Crystal & Space group & Case & Functional & Seebeck coefficient at 300 K and a carrier concentration of 1e+18 cm⁻³ [μV K⁻¹] & Seebeck coefficient at 300 K and a carrier concentration of 1e+19 cm⁻³ [μV K⁻¹] & Seebeck coefficient at 300 K and a carrier concentration of 1e+20 cm⁻³ [μV K⁻¹] & Seebeck coefficient at 300 K and a carrier concentration of 1e+21 cm⁻³ [μV K⁻¹] \\
\hline
TiAs2O7 (titanium pyroarsenate) & C2/c & electron transport & HSE06 with spin–orbit coupling & -577 & -382 & -208 & -85 \\